Simulation summary

With r2SCAN+rVV10, we obtain for the reaction Ga-O-H* + AlMe3 → Ga-O-AlMe2* + CH4 (next cycle's ligand exchange; following O-H* + GaMe3 → O-GaMe2* + CH4 and then O-GaMe2* + H2O → O-GaMe(OH)* + CH4 and then O-GaMe(OH)* + H2O → O-Ga(OH)2* + CH4; the grafted Ga is bonded to one O and one OH of the surface) on SiO2(101) (α-cristobalite, 4.9 single silanols/nm²) (simulation cell of area 1.63 nm²) (remark: the starting surface has a lower form; charges from the smooth valence density) a Bader charge Q_B (reacting O, TS) of -1.38 e, a Bader charge Q_B (reacting H, TS) of 0.47 e, a Bader charge Q_B (reacting Al, TS) of 2.34 e and a Bader charge Q_B (reacting C, TS) of -0.60 e.